tetragonal CaScSe₂ [P4/mmm] by DFT-PBEsol (remark: without LO-TO splitting) → highest optical phonon frequency at Γ 266 cm⁻¹